Calculated properties

compound  symmetry  case  method  remark  result
tetragonal YNb2Ru3 intermetallic  P4/mmm  neutral ruthenium-on-niobium antisite defect (Ru_Nb), 24-site supercell, all Δμ = 0 relative to the elemental phases  MS-B86bl  doubtful: it includes the strain energy of another functional's geometry  defect formation energy 1.90 eV
trigonal GeBi4Te7  P-3m1  mercury replacing bismuth (Hg_Bi) (site 1 of 2), 1 of 12 replaced  r2SCAN+rVV10  -  a 4.350 Å; lattice constant c 24.46 Å; average of the 6 shortest interatomic distances from the doping site 3.428 Å; relative variation of the volume per atom -0.004 %
spinel SnGe2N4  -  neutral missing nitrogen atom (V_N), 28-atom supercell  HSE06  -  computed widest gap in the density of states around E_F 1.885 eV; computed E_LUMO − E_HOMO 0.000 eV
YSc4InN6  P3m1  neutral N vacancy (site 6 of 6), 36-atom cell  r²SCAN  -  avg. 1NN radial relaxation around the defect (+ outward, − inward) 0.062 Å; largest displacement of a host atom 0.138 Å
orthorhombic Ta2NbW9 intermetallic  Immm  -  PBEsol  -  mean density of states in a window of roughly ±0.4 eV centred on E_F 0.410 states/eV per atom; shear modulus (VRH average) 130.6 GPa; E_Hill 340.9 GPa; highest zone-center phonon frequency of the computed cell 253.6 cm^-1; Poisson's ratio (Voigt–Reuss–Hill average) 0.305; polycrystalline longitudinal sound velocity 5.065 km s⁻¹
hexagonal hafnium nitride HfN  P6_3/mmc  -  PBEsol  -  mean density of states in a window of roughly ±0.2 eV centred on E_F 0.257 states/eV per atom
SiSbTe3  R-3  sheet, 1 layer  optPBE-vdW  -  IP 5.27 eV
tetragonal Hf4PdCu intermetallic  P4/mmm  -  MS-PBEl  -  mean density of states in a window of roughly ±0.4 eV centred on E_F 0.645 states/eV per atom
hexagonal ScPdGa intermetallic  P-62m  (10-10) surface plane, t_film = 12.6 Å  PBEsol  -  work function φ 3.85 eV
orthorhombic MgZn4Se4Te  Imm2  -  PBEsol  -  formation energy -0.71 eV atom⁻¹
tetragonal gold indium telluride AuInTe2(001) surface  I-42m  t_film = 6.9 Å  r2SCAN+SOC  -  IP 5.82 eV
monoclinic PdAu3Cu3Sn5 intermetallic  Cm  neutral gold-on-tin antisite defect (Au_Sn) (site 2 of 5), 36-atom supercell  HSE12s  -  mean density of states in a window of roughly ±0.4 eV centred on E_F 0.335 states/eV per atom
orthorhombic zirconium titanium niobium silicide ZrTiNb2Si8  C222  -  LDA  doubtful: it includes the strain energy of another functional's geometry  alloy formation enthalpy from the F222 parent compounds TiNbSi4 and ZrNbSi4 2.512 meV/atom
tetragonal BaPtSn3 intermetallic  I4mm  arsenic replacing tin (As_Sn) (8-fold site), 1 of 15 replaced  PBEsol  -  mean density of states in a window of roughly ±0.4 eV centred on E_F 0.345 states/eV per atom
ZnWO4  P2/c  Ir substituting for Zn, 1 in 4  r²SCAN  -  net magnetic moment of the simulation cell (spin only) 1 μB; highest spin magnetic moment among all atomic sites 0.219 μB
monoclinic CaIn3Bi2 intermetallic  C2/c  (110) surface plane, t_film = 11.2 Å  HSE06  -  work function φ 4.19 eV